Computed values

HSE06 run on monoclinic hafnium(IV) oxide (P2_1/c), substitutional iron impurity at the hafnium site, ground-state structure at each charge state q (remark: the spin is unsure; the supercell may bias an open shell's anisotropy; not checked against measurements) finished: change in formation energy at a hydrostatic volume change of -1.5% (charge 0) = -59 meV, change in formation energy at a hydrostatic volume change of +1.5% (charge 0) = 54 meV, change in formation energy at -2% biaxial strain in the (001) plane (charge 0) = -284 meV, change in formation energy at +2% biaxial strain in the (001) plane (charge 0) = 160 meV, change in formation energy at -1% strain under uniaxial stress along [100] (charge 0) = -21 meV, change in formation energy at +1% strain under uniaxial stress along [100] (charge 0) = 20 meV
HSE06 run on 3C-carborundum (F-43m), boron–boron complex (B(C)–B(Si)), ground-state structure at each charge state q (remark: not checked against measurements) finished: change in formation energy at a hydrostatic volume change of -1.5% (charge +1, Fermi level at the valence band top) = -17 meV, change in formation energy at a hydrostatic volume change of +1.5% (charge +1, Fermi level at the valence band top) = 9 meV, change in formation energy at -2% biaxial strain in the (001) plane in the most favourable orientation (charge +1, Fermi level at the valence band top) = -94 meV, change in formation energy at +1% strain under uniaxial stress along [110] in the most favourable orientation (charge +1, Fermi level at the valence band top) = 10 meV
HSE06 run on elemental silicon-I, tin–carbon complex (Sn(Si)–C(i)), ground-state structure at each charge state q finished: change in formation energy at a hydrostatic volume change of -1.5% (charge 0) = 178 meV, change in formation energy at a hydrostatic volume change of +1.5% (charge 0) = -175 meV, change in formation energy at -2% biaxial strain in the (001) plane in the most favourable orientation (charge 0) = -75 meV, change in formation energy at +2% biaxial strain in the (001) plane in the most favourable orientation (charge 0) = -507 meV, change in formation energy at -1% strain under uniaxial stress along [110] in the most favourable orientation (charge 0) = -69 meV, change in formation energy at +1% strain under uniaxial stress along [110] in the most favourable orientation (charge 0) = -148 meV
HSE06 run on Si2N2O (Cmc21), vacancy of O next to a vacancy of O, in its lowest form at each charge (remark: not checked against measurements) finished: change in formation energy at a hydrostatic volume change of -1.5% (charge 0) = -238 meV, change in formation energy at a hydrostatic volume change of +1.5% (charge 0) = 242 meV, change in formation energy at -2% biaxial strain in the (001) plane (charge 0) = -884 meV, change in formation energy at +2% biaxial strain in the (001) plane (charge 0) = 826 meV, change in formation energy at -1% strain under uniaxial stress along [100] (charge 0) = -333 meV, change in formation energy at +1% strain under uniaxial stress along [100] (charge 0) = 312 meV
HSE06 run on wurtzite aluminium nitride, aluminum monovacancy, ground-state structure at each charge state q (remark: not checked against measurements) finished: change in formation energy at a hydrostatic volume change of -1.5% (charge -2, Fermi level at the valence band top) = 104 meV, change in formation energy at a hydrostatic volume change of +1.5% (charge -2, Fermi level at the valence band top) = -119 meV, change in formation energy at -2% biaxial strain in the (001) plane (charge -2, Fermi level at the valence band top) = 551 meV, change in formation energy at +2% biaxial strain in the (001) plane (charge -2, Fermi level at the valence band top) = -732 meV, change in formation energy at -1% strain under uniaxial stress along [100] in the most favourable orientation (charge -2, Fermi level at the valence band top) = 105 meV, change in formation energy at +1% strain under uniaxial stress along [100] in the most favourable orientation (charge -2, Fermi level at the valence band top) = -146 meV
HSE06 run on zinc-blende gallium monoarsenide, substitutional phosphorus impurity at the gallium site, ground-state structure at each charge state q finished: change in formation energy at a hydrostatic volume change of -1.5% (charge +2, Fermi level at the valence band top) = 3 meV, change in formation energy at a hydrostatic volume change of +1.5% (charge +2, Fermi level at the valence band top) = -3 meV, change in formation energy at -2% biaxial strain in the (001) plane in the most favourable orientation (charge +2, Fermi level at the valence band top) = 161 meV, change in formation energy at +2% biaxial strain in the (001) plane in the most favourable orientation (charge +2, Fermi level at the valence band top) = 266 meV, change in formation energy at -1% strain under uniaxial stress along [110] in the most favourable orientation (charge +2, Fermi level at the valence band top) = 119 meV, change in formation energy at +1% strain under uniaxial stress along [110] in the most favourable orientation (charge +2, Fermi level at the valence band top) = 66 meV
HSE06 run on beta-trisilicon tetranitride (P6_3/m), oxygen–oxygen complex (O(N)–O(N)), ground-state structure at each charge state q (remark: the pair may not be bound; not checked against measurements) finished: change in formation energy at a hydrostatic volume change of -1.5% (charge +2, Fermi level at the valence band top) = -51 meV, change in formation energy at a hydrostatic volume change of +1.5% (charge +2, Fermi level at the valence band top) = 45 meV, change in formation energy at -2% biaxial strain in the (001) plane (charge +2, Fermi level at the valence band top) = -155 meV, change in formation energy at +2% biaxial strain in the (001) plane (charge +2, Fermi level at the valence band top) = 85 meV, change in formation energy at -1% strain under uniaxial stress along [100] in the most favourable orientation (charge +2, Fermi level at the valence band top) = -15 meV, change in formation energy at +1% strain under uniaxial stress along [100] in the most favourable orientation (charge +2, Fermi level at the valence band top) = 18 meV
HSE06 run on wurtzite gallium mononitride, substitutional aluminum impurity at the gallium site, ground-state structure at each charge state q (remark: not checked against measurements) finished: change in formation energy at a hydrostatic volume change of -1.5% (charge 0) = -39 meV, change in formation energy at a hydrostatic volume change of +1.5% (charge 0) = 37 meV, change in formation energy at -2% biaxial strain in the (001) plane (charge 0) = -74 meV, change in formation energy at +2% biaxial strain in the (001) plane (charge 0) = 67 meV, change in formation energy at -1% strain under uniaxial stress along [100] (charge 0) = -12 meV, change in formation energy at +1% strain under uniaxial stress along [100] (charge 0) = 12 meV
HSE06 run on hexagonal lanthanum sesquioxide, substitutional iron impurity at the lanthanum site, ground-state structure at each charge state q (remark: the supercell may bias an open shell's anisotropy; not checked against measurements) finished: change in formation energy at a hydrostatic volume change of -1.5% (charge +1, Fermi level at the valence band top) = -22 meV, change in formation energy at a hydrostatic volume change of +1.5% (charge +1, Fermi level at the valence band top) = 6 meV, change in formation energy at +2% biaxial strain in the (001) plane (charge +1, Fermi level at the valence band top) = 269 meV, change in formation energy at -1% strain under uniaxial stress along [100] in the most favourable orientation (charge +1, Fermi level at the valence band top) = -6 meV, change in formation energy at +1% strain under uniaxial stress along [100] in the most favourable orientation (charge +1, Fermi level at the valence band top) = 3 meV
PBEsol run on hcp elemental ruthenium, substitutional yttrium atom (remark: this method missed its lab check) finished: change in formation energy at a hydrostatic volume change of -1.5% = 297 meV, change in formation energy at a hydrostatic volume change of +1.5% = -297 meV, change in formation energy at -2% biaxial strain in the (001) plane = 451 meV, change in formation energy at +2% biaxial strain in the (001) plane = -459 meV, change in formation energy at -1% strain under uniaxial stress along [100] = 80 meV, change in formation energy at +1% strain under uniaxial stress along [100] = -86 meV
HSE06 run on C (Fd-3m), W on C's site, in its lowest form at each charge finished: change in formation energy at a hydrostatic volume change of -1.5% (charge 0) = 671 meV, change in formation energy at a hydrostatic volume change of +1.5% (charge 0) = -655 meV, change in formation energy at -2% biaxial strain in the (001) plane in the most favourable orientation (charge 0) = 1573 meV, change in formation energy at +2% biaxial strain in the (001) plane in the most favourable orientation (charge 0) = -1535 meV, change in formation energy at -1% strain under uniaxial stress along [110] in the most favourable orientation (charge 0) = 382 meV, change in formation energy at +1% strain under uniaxial stress along [110] in the most favourable orientation (charge 0) = -386 meV
PBEsol run on L12 Al3Sc (Pm-3m), Li on Al's site (remark: not checked against measurements) finished: change in formation energy at a hydrostatic volume change of -1.5% = 12 meV, change in formation energy at a hydrostatic volume change of +1.5% = -14 meV, change in formation energy at -2% biaxial strain in the (001) plane in the most favourable orientation = 5 meV, change in formation energy at +2% biaxial strain in the (001) plane in the most favourable orientation = -38 meV, change in formation energy at -1% strain under uniaxial stress along [100] in the most favourable orientation = 3 meV, change in formation energy at +1% strain under uniaxial stress along [100] in the most favourable orientation = -11 meV
RPBE run on nickel (Ni) (Fm-3m), substitutional iron atom (remark: this method missed its lab check) finished: change in formation energy at a hydrostatic volume change of -1.5% = 16 meV, change in formation energy at a hydrostatic volume change of +1.5% = -15 meV, change in formation energy at -2% biaxial strain in the (111) plane = 32 meV, change in formation energy at +2% biaxial strain in the (111) plane = -25 meV, change in formation energy at -1% strain under uniaxial stress along [100] = 3 meV, change in formation energy at +1% strain under uniaxial stress along [100] = -3 meV
HSE06 run on rutile SnO2 (P42/mnm), interstitial O, in its lowest form at each charge (remark: not checked against measurements) finished: change in formation energy at a hydrostatic volume change of -1.5% (charge 0) = 119 meV, change in formation energy at a hydrostatic volume change of +1.5% (charge 0) = -118 meV, change in formation energy at -2% biaxial strain in the (001) plane (charge 0) = 108 meV, change in formation energy at +2% biaxial strain in the (001) plane (charge 0) = -101 meV, change in formation energy at -1% strain under uniaxial stress along [100] in the most favourable orientation (charge 0) = 11 meV, change in formation energy at +1% strain under uniaxial stress along [100] in the most favourable orientation (charge 0) = -11 meV
HSE06 run on β-Ga2O3 (C2/m), Mg on Ga's site next to interstitial H, in its lowest form at each charge (remark: the supercell may bias an open shell's anisotropy; not checked against measurements) finished: change in formation energy at a hydrostatic volume change of -1.5% (charge +1, Fermi level at the valence band top) = 94 meV, change in formation energy at a hydrostatic volume change of +1.5% (charge +1, Fermi level at the valence band top) = -98 meV, change in formation energy at -2% biaxial strain in the (001) plane (charge +1, Fermi level at the valence band top) = 212 meV, change in formation energy at +2% biaxial strain in the (001) plane (charge +1, Fermi level at the valence band top) = -104 meV, change in formation energy at -1% strain under uniaxial stress along [100] (charge +1, Fermi level at the valence band top) = 40 meV, change in formation energy at +1% strain under uniaxial stress along [100] (charge +1, Fermi level at the valence band top) = -36 meV
HSE06 run on low quartz (silicon(IV) oxide), boron–boron complex (B(Si)–B(Si)), ground-state structure at each charge state q (remark: the pair may not be bound; not checked against measurements) finished: change in formation energy at a hydrostatic volume change of -1.5% (charge -2, Fermi level at the valence band top) = -91 meV, change in formation energy at a hydrostatic volume change of +1.5% (charge -2, Fermi level at the valence band top) = 83 meV, change in formation energy at -2% biaxial strain in the (001) plane (charge -2, Fermi level at the valence band top) = -193 meV, change in formation energy at +2% biaxial strain in the (001) plane (charge -2, Fermi level at the valence band top) = 144 meV, change in formation energy at -1% strain under uniaxial stress along [100] in the most favourable orientation (charge -2, Fermi level at the valence band top) = -64 meV, change in formation energy at +1% strain under uniaxial stress along [100] in the most favourable orientation (charge -2, Fermi level at the valence band top) = 10 meV